crystal  space group  case  method  remark  surface energy [J m-2]  measured
IrNiGaBi  Pmn21  (100) surface, 7.8 Å film  LDA  doubtful: it includes the strain energy of another functional's geometry  1.2  -
Fe (elemental iron)  Fm-3m  (111) facet, 5.9 Å film  LDA  doubtful  3.2  Fe (phase not stated): mean surface energy 2 J/m² (solid, at elevated temperature)
Mg2PtSi  P63/mmc  (10-10) surface, 3.7 Å film  PET-OMat-S (machine-learned potential)  -  1.2  -
(100) GeSiO4 surface  Cmmm  9.2 Å film  SevenNet-0 (machine-learned potential)  -  1.1  -
Pd (palladium)  Fm-3m  (110) facet, 4.2 Å film  revPBE  doubtful: it includes the strain energy of another functional's geometry  1.4  Pd (fcc, Fm-3m): mean surface energy 2.1 J/m²
Fe3CoPdNi  Cm  (010) surface, 3.6 Å film  r2SCAN  doubtful: it includes the strain energy of another functional's geometry  2.2  -
(110) Na3Cl2Br surface  I4/mmm  5.7 Å film  PBEsol  -  0.1  -
(111) fluorite cadmium difluoride surface  -  19.0 Å film  PET-MAD-S 1.6 (machine-learned potential)  -  0.5  -